Computed values

r²SCAN+rVV10 run on NiBi3 [Im-3] finished: quadrupole coupling size (Bi) = 268 MHz, highest NQR line (Bi) = 43.6 MHz
r2SCAN meta-GGA run on La2Pt3Zn4Ga [P-4m2] finished: elastic constant (C11) = 135 GPa, elastic constant (C12) = 81.4 GPa, elastic constant (C13) = 101 GPa, elastic constant (C33) = 146 GPa, elastic constant (C44) = 25.4 GPa, elastic constant (C66) = 10.8 GPa
r²SCAN+rVV10 run on Cs2KNbBr6 [C2/m] finished: effective density of valence states at 300 K = 2.4e+20 per cm³, distance to the next valence band of its spin = 0.04 eV, distance to the valence top of the other spin = 2.29 eV
r2SCAN meta-GGA run on Sr2Ag4Zn [P2_1/m] finished: states at the Fermi level per eV per atom of its element (Sr 4d) = 0.53, states at the Fermi level per eV per atom of its element (Ag 4d) = 0.029, states at the Fermi level per eV per atom of its element (Zn 3d) = 0.004
r2SCAN meta-GGA run on Y3PtGa3Ge2 [P-62m] finished: colour CIELAB (L*) = 77, colour CIELAB (a*) = 2, colour CIELAB (b*) = -5, colour CIELAB (C*) = 5
r2SCAN meta-GGA run on MgRh3Al2 [P-3m1] finished: nearest neighbours (Rh–Al) = 2.53 Å, nearest neighbours (Mg–Rh) = 2.60 Å
r2SCAN meta-GGA run on CsHg [P-1] finished: elastic constant (C24) = 0.7 GPa, elastic constant (C25) = 0.0 GPa, elastic constant (C26) = -0.4 GPa, elastic constant (C34) = 0.4 GPa, elastic constant (C35) = -0.5 GPa, elastic constant (C36) = -0.2 GPa
r2SCAN meta-GGA run on LaTiNbIr2 [I-4m2] finished: wavelength (dip in reflectance) = 420 nm, reflectance (dip in reflectance) = 41 %
r2SCAN meta-GGA run on ScHfRhPt [F-43m] finished: bulk modulus = 170 GPa
r2SCAN meta-GGA run on Ba2NF [R3m] finished: calculated least direct gap = 1.81 eV
r2SCAN meta-GGA run on Y5In3 [Cmmm] finished: volume = 28.3 Å³/atom
r2SCAN meta-GGA run on Dy3Cu4Ge4 [Immm] finished: resistivity times mean free path along worst axis = 47.2 ×10⁻¹⁶ Ω m²
r2SCAN meta-GGA run on Zr3Ni4Ge2 [P-62m] finished: resistivity times mean free path along worst axis = 42.3 ×10⁻¹⁶ Ω m²
r2SCAN meta-GGA run on Ce2PuN4 [Pbam] finished: electrons per atom (filled shells, Pu 5f) = 4.9, band centre from the valence band top (filled shells, Pu 5f) = -1.43 eV, electrons per atom (filled shells, N 2p) = 3.8, band centre from the valence band top (filled shells, N 2p) = -2.73 eV
r²SCAN+rVV10 run on RbScPuCl6 [P-31c] finished: electron mass (in the ab plane) = 17 m_e
r2SCAN meta-GGA run on MnCoIr6 [P4/mmm] (remark: metallic, and in good metals electrons carry most of the heat) finished: bulk over shear modulus = 1.67, longitudinal sound speed = 5.31 km/s, transverse sound speed = 3.06 km/s, mean sound speed = 3.40 km/s, Debye temperature = 423 K, minimum lattice thermal conductivity = 1.1 W/(m K)
r²SCAN+rVV10 run on Er2Te5O13 [P-1] finished: electrons per atom (filled shells, Er 5d) = 1.2, band centre from the valence band top (filled shells, Er 5d) = -3.40 eV, electrons per atom (filled shells, Te 5s) = 1.4, band centre from the valence band top (filled shells, Te 5s) = -8.06 eV, electrons per atom (filled shells, Te 5p) = 1.9, band centre from the valence band top (filled shells, Te 5p) = -4.29 eV
r2SCAN meta-GGA run on Ti8In4BN3 [P-3m1] finished: calculated band gap = 0.00 eV
r2SCAN meta-GGA run on BaAuF6 [P-1] finished: electrons per atom (filled shells, Ba 5p) = 6.0, band centre from the valence band top (filled shells, Ba 5p) = -10.05 eV, electrons per atom (filled shells, Au 5d) = 8.3, band centre from the valence band top (filled shells, Au 5d) = -4.79 eV, electrons per atom (filled shells, F 2p) = 5.6, band centre from the valence band top (filled shells, F 2p) = -3.24 eV
r²SCAN+rVV10 run on La4PNSe2 [P2/m] finished: electrons per atom (filled shells, N 2p) = 4.0, band centre from the Fermi level (filled shells, N 2p) = -2.59 eV, electrons per atom (filled shells, Se 4p) = 4.5, band centre from the Fermi level (filled shells, Se 4p) = -3.84 eV
r²SCAN+rVV10 run on Na3Ce3SnS8 [R-3m] finished: nearest neighbours (Sn–S) = 2.64 Å, nearest neighbours (Ce–S) = 2.82 Å, nearest neighbours (Na–S) = 2.90 Å
r2SCAN meta-GGA run on BaRhPt2In4 [R-3m] finished: states at the Fermi level per eV per atom of its element (Ba 5d) = 0.44, states at the Fermi level per eV per atom of its element (Rh 4d) = 0.66, states at the Fermi level per eV per atom of its element (Pt 5d) = 0.32, states at the Fermi level per eV per atom of its element (In 5s) = 0.082, states at the Fermi level per eV per atom of its element (In 5p) = 0.36
HSE06 hybrid DFT run on Ag2UO2(SeO3)2 [P2_1/c] finished: calculated least direct gap = 3.27 eV, calculated band gap with spin-orbit coupling = 3.01 eV, calculated least direct gap with spin-orbit coupling = 3.01 eV
r2SCAN meta-GGA run on AgAu5Si [P4/mmm] finished: shear modulus = 28.3 GPa, Young's modulus = 79.3 GPa, Poisson ratio = 0.40, density = 15.1 g/cm³, hydrostatic bulk modulus = 135 GPa, universal anisotropy index = 0.16
r2SCAN meta-GGA run on MgAg8Ga4 [C2/m] finished: reflectance (450 nm) = 68 %, reflectance (550 nm) = 72 %, reflectance (633 nm) = 74 %, reflectance (650 nm) = 74 %
r2SCAN meta-GGA run on Pr2Ir3Ge5 [Ibam] finished: volume = 18.7 Å³/atom
r²SCAN+rVV10 run on guanajuatite (bismuth selenide) finished: mean Bader charge (Bi) = 1.13 e, mean Bader charge (Se) = -0.75 e
r2SCAN meta-GGA run on La2GaAl [P2_1/m] finished: resistivity times mean free path along worst axis = 40.7 ×10⁻¹⁶ Ω m², spin polarisation of current = 16 %
r²SCAN shifted to the HSE06 gap run on cubic tricobalt tetraselenide finished: direct absorption at 589 nm = 110 per μm, efficiency of an ideal solar cell 0.5 μm thick by direct absorption = 15.6 %
r²SCAN+rVV10 run on Bi3AsSe3 [P2_1/m] finished: electron mass (along b) = 0.15 m_e, electron mass (normal to the bc plane) = 0.19 m_e, electron mass (along c) = 1.4 m_e
r2SCAN meta-GGA run on α-cristobalite germanium dioxide finished: bulk over shear modulus = 0.80, longitudinal sound speed = 3.73 km/s, transverse sound speed = 2.55 km/s, mean sound speed = 2.78 km/s, Debye temperature = 338 K, minimum lattice thermal conductivity = 0.82 W/(m K); vs experiment: GeO2 (amorphous): longitudinal speed of sound = 3.61 km/s (290 K); GeO2 (rutile, P42/mnm): transverse speed of sound = 4.902 km/s (293 K, Hill average of single-crystal elastic constants, ultrasonic pulse); GeO2 (tetragonal, P42/mnm): Debye temperature = 870 K
r²SCAN+U run on ZnCr2SnO6 [R3] finished: electron density of states mass = 2.8 m_e, effective density of conduction states at 300 K = 1.2e+20 per cm³, distance to the next conduction band of its spin = 0.11 eV, distance to the conduction bottom of the other spin = 0.13 eV, hole mass = 4.3 m_e, hole density of states mass = 6.9 m_e